| crystal | symmetry | case | functional | remark | activation energy of diffusion at a fixed vacancy concentration [eV] |
|---|---|---|---|---|---|
| cubic trinickel silicide | Pm$\bar{3}$m | vacancy-assisted Ru migration, occupying the Ni lattice site, associated with a missing Ni atom | PBEsol on r²SCAN geometries | the same calculation in r2SCAN missed its lab check; an upper bound | 1.12 |
| cubic AlOs | Pm$\bar{3}$m | vacancy-assisted Cd migration, occupying the Os lattice site, associated with a missing Os atom | DFT (r2SCAN) | this method missed its lab check; an upper bound | 2.79 |
| orthorhombic rhodium silicide | Pnma | vacancy-assisted Sn migration, Si-substitutional, in a pair with V_Si, axes chosen so that c > a > b | RPBE on r²SCAN geometries | the same calculation in r2SCAN missed its lab check | 0.99 |
| tetragonal AlTiN$_2$ | I4$_1$/amd | vacancy-assisted Bi migration, ordered compound, not a random alloy, X_N–V_N pair (X = migrating atom) | RPBE on r²SCAN geometries | the same calculation in r2SCAN missed its lab check | 2.10 |
| hexagonal vanadium mononitride | P$\bar{6}$m2 | vacancy-assisted Au migration, occupying the V lattice site, associated with a missing V atom | RPBE on r²SCAN geometries | the same calculation in r2SCAN missed its lab check; a structure wasn't relaxed in its final electronic state | 2.21 |
| hexagonal niobium diboride | P6/mmm | vacancy-assisted Ir migration, occupying the Nb lattice site, associated with a missing Nb atom | PBEsol on r²SCAN geometries | the same calculation in r2SCAN missed its lab check; an upper bound | 4.63 |
| tetragonal niobium trialuminide | I4/mmm | vacancy-assisted Ti migration, occupying the Al lattice site, associated with a missing Al atom | optB86b-vdW on r²SCAN geometries | the same calculation in r2SCAN missed its lab check; an upper bound | 1.03 |
| MoC | P-6m2 | Ta migration by the vacancy mechanism, on Mo's site, paired with a vacancy of Mo | DFT (r2SCAN) | this method missed its lab check | 2.82 |
| tetragonal Nb$_4$N$_3$ | I4/mmm | vacancy-assisted Cd migration, occupying the Nb lattice site, associated with a missing Nb atom | optB86b-vdW on r²SCAN geometries | the same calculation in r2SCAN missed its lab check | 3.20 |
| hexagonal niobium mononitride | P$\bar{6}$m2 | vacancy-assisted Os migration, occupying the Nb lattice site, associated with a missing Nb atom | optB86b-vdW on r²SCAN geometries | the same calculation in r2SCAN missed its lab check | 2.25 |
| hexagonal pentatitanium trisilicide | P6$_3$/mcm | vacancy-assisted Ga migration, occupying the Ti lattice site, associated with a missing Ti atom | RPBE on r²SCAN geometries | the same calculation in r2SCAN missed its lab check; an upper bound | 2.01 |
| cubic titanium monocarbide | Fm$\bar{3}$m | vacancy-assisted La migration, occupying the Ti lattice site, associated with a missing Ti atom | optB86b-vdW on r²SCAN geometries | the same calculation in r2SCAN missed its lab check; a lower path may be missing | 1.70 |